Formula	Symmetry	Theory	Remark	ΔH$_{mix}$ relative to HfN (Fm$\bar{3}$m) and InN (Fm$\bar{3}$m) [meV atom⁻¹]
HfIn$_{2}$N$_{3}$	Immm, orthorhombic	PET-OMat-S (machine-learned potential)	doubtful: the cell and its end members may not have kept one structure	149.6